DFT results

clean m-ZrO₂(1̄11), Si atom (bonded to 2 N and 2 C) of intact adsorbed SiMe2(NMe2)2, coverage 0.75 per nm² by PBEsol ΔSCF on r2SCAN+rVV10 geometries (remark: not checked against measurements) => change in Si 2p3/2 binding energy from that of Si bonded to 2 N and 2 C in bis(dimethylamino)dimethylsilane (BDMADMS) vapour 0.80 eV